{"compound": "hydroxylated m-HfO2(-111) with terminal and bridging OH coverages of 2.3 and 2.3 nm⁻²", "system": "surface O atom (bonded to 2 Hf, and to Sn of the adsorbate; accepting an H bond from O; 0.6 Å below the adsorbate-free surface's top heavy atom) beside intact adsorbed SnCl4, coverage 0.76 per nm²", "method": "PBEsol ΔSCF on r2SCAN+rVV10 geometries", "remark": "its lab check passed, but had no case like this; a bond of the surface opens", "O 1s BE (vs. E_vac of the adsorbate-free surface, one-point calibration to experiment) [eV]": 536.00, "ΔBE(O 1s) vs. the substrate peak [eV]": 0.65}
{"compound": "InP", "space_group": "F-43m", "system": "ordered alloy with tin at a site fraction x = 1/8 on the indium sublattice, neutral In7SnP8 cell of symmetry F-43m, in tension along [111], other stresses relaxed", "method": "RPBE", "true stress σ at a tensile strain of 1% [GPa]": 0.64, "true stress σ at a tensile strain of 2.5% [GPa]": 1.68, "true stress σ at a tensile strain of 5% [GPa]": 3.52, "true stress σ at a tensile strain of 7.5% [GPa]": 5.23, "true stress σ at a tensile strain of 10% [GPa]": 6.70, "true stress σ at a tensile strain of 12.5% [GPa]": 7.81}
{"compound": "zincblende Zn0.67Mg0.33O with 4.17% Ge and 4.17% charge-compensating vacancies on the cation sublattice", "system": "stress-free, one quasi-random Zn28Mg16Ge2O48 cell", "method": "HSE06 on r2SCAN+rVV10 geometries", "remark": "not checked against measurements", "total energy relative to the wurtzite structure [meV per formula unit]": 46.7}
{"compound": "monoclinic ZrO2", "system": "Sc-Sc pair (Sc_Zr–Sc_Zr), in its lowest form at each charge", "method": "DD-r2SCAN", "remark": "not checked against measurements", "minimum principal component of the elastic dipole tensor for q = 0 (positive = expansive) [eV]": -5.1, "second-largest principal component of the elastic dipole tensor for charge state 0 (positive if the defect expands the lattice) [eV]": -1.6, "P_1 in the 0 charge state (elastic dipole principal values ordered P_1 ≥ P_2 ≥ P_3, positive for dilatation of the crystal) [eV]": 3.6}
{"compound": "the aqueous reaction Si(CH3)3(NHSiH3) + H2O2 → Si(CH3)3(OOH) + SiH3(NH2)", "system": "undissociated molecules at 1 mol/L in pure water, no explicit solvent", "method": "ωB97M-V/SMD//B3LYP-D4", "remark": "checked against only a few measurements", "free-energy change ΔG from reactants to products at 25 °C [kJ/mol]": -27.1, "reaction electronic energy [kJ/mol]": -24.5}
{"compound": "amorphous ternary oxide containing indium and gallium in a mole ratio of 1 to 1", "system": "In atom (bonded to 5 O at 2.12 to 2.22 Å), defect-free, quenched sample 5", "method": "r²SCAN", "remark": "such values missed their lab check, which had only other elements; a learned potential made the glass", "C_Q(¹¹⁵In) [MHz]": 202, "asymmetry parameter η of the electric field gradient tensor": 0.51}
{"compound": "amorphous 2:1:3 indium-gallium-zinc oxide", "system": "O atom (neighbours Ga at 1.92 Å (which has 4 O), In at 2.19 Å (6 O), In at 2.21 Å (5 O), In at 2.43 Å (6 O); 2.69 Å from the defect) at an O vacancy (charge +2; the missing O was bonded to 3 In and 1 Zn; nearest metals In at 2.2 Å, Zn at 2.4 Å, In at 2.4 Å, In at 2.5 Å and Zn at 2.8 Å)", "method": "r2SCAN with half a core hole", "remark": "such values missed their lab check; a learned potential made the glass", "O K-edge NEXAFS onset shift referenced to the same atom without the defect [eV]": 0.01, "centre-of-gravity shift of the O K-edge absorption spectrum with respect to the same atom in the defect-free cell [eV]": -0.52}
{"compound": "ZnTe", "space_group": "F-43m", "system": "H on Te's site, charge +1, H relaxed off the site, like an interstitial beside a vacancy, no free-carrier scattering", "method": "HSE06 (partly with r2SCAN force constants) + T-matrix and Boltzmann transport", "remark": "the same calculation in r2SCAN missed its lab check on dopants that give free carriers; the defect's scattering is probably a little low", "κ_ph (T = 300 K, n_def = 1 × 10¹⁷ cm⁻³) [W/(m·K)]": 17.9, "phonon thermal conductivity at 300 K and a defect density of 1 × 10¹⁸ cm⁻³ [W/(m·K)]": 17.5, "300 K lattice thermal conductivity at a defect density of 1E19 cm-3 [W/(m·K)]": 14.4, "lattice thermal conductivity κ_L (300 K, 1e20 defects/cm³) [W/(m·K)]": 7.00, "κ_ph (T = 300 K, n_def = 1 × 10²¹ cm⁻³) [W/(m·K)]": 2.30}